Calculations on Rb4SeS (space group P4/mmm) with rev-vdW-DF2 yield a formation energy from the elements of -1.09 eV/atom.
With r2SCAN+D4, we obtain for Hf2 S6 Th1 (space group P-31m, #162) a formation energy from the elements of -1.89 eV/atom.
With r2SCAN, we obtain for Ir1 K3 O5 (space group C2/m, #12) a formation energy from the elements of -1.32 eV/atom.
Calculations on NiCu7Al6 (space group R-3m) with r2SCAN yield a formation energy from the elements of -0.29 eV/atom.
With r2SCAN+U, we obtain for Co1 O6 Sb1 Ti1 (space group Cmm2, #35) a formation energy from the elements of -2.03 eV/atom.
With r2SCANh, we obtain for ZB gallium arsenide a formation energy from the elements of -0.48 eV/atom. In the lab, GaAs (F-43m) shows a formation enthalpy of -17 kcal/mol (298 K).
Calculations on ordered Mg₀.₇₅Cd₀.₂₅S (space group Cmmm, #65) with r2SCAN+rVV10 yield a formation energy from the elements of -1.44 eV/atom.
Calculations on Al2 Rh3 Ti1 (space group P4/nmm, #129) with r2SCAN yield a formation energy from the elements of -1.10 eV/atom.
Calculations on Ba3V6O17(O2) (space group P1) with r2SCAN yield a formation energy from the elements of -2.71 eV/atom.
Calculations on ZnAl2S4 (space group Fd-3m) with r2SCAN+rVV10 yield a formation energy from the elements of -1.23 eV/atom.
Calculations on B3 Co10 Mn1 (space group Fm-3m, #225) with r2SCAN yield a formation energy from the elements of -0.08 eV/atom.
With r2SCAN, we obtain for Y2NiSn6 (space group Cmmm) a formation energy from the elements of -0.49 eV/atom.